DFT results

With r²SCAN, we obtain for AgCa2Ni4P3 [P-4m2] a formation energy from the elements of -0.67 eV/atom.
Calculations on AgAlCdTe3 [Cm] (biaxially strained by +1.6% in the (001) plane) with GGA-PBEsol (remark: doubtful) yield a harmonic average of the effective mass of holes over crystal directions of 0.161 mₑ.
Calculations on BaP2O4H4 [Ccce] (+0.5% uniaxial strain along [001]) with MS-B86bl yield a harmonic average of the effective mass of holes over crystal directions of 1.547 mₑ.
Calculations on Ca2In [Cmcm] with HSE (remark: doubtful: it includes the strain energy of another functional's geometry) yield a formation energy from the elements of -0.29 eV/atom.